Calculated properties

| formula | method | formation energy with respect to the atom in crystalline silicon [eV] | site energy difference (final site minus initial site) [eV] | diffusion barrier [eV] |
|---|---|---|---|---|
| Si migration along the Si⁰-Si²⁺-O path at a thick Si(001)/SiO$_2$ interface under -3.0% strain (model A, entry 18, Si-Si bond length 2.41 Å, Si-O-Si bond angle 135°) | hybrid DFT (HSE06) | 4.08 | 0.320 | 0.67 |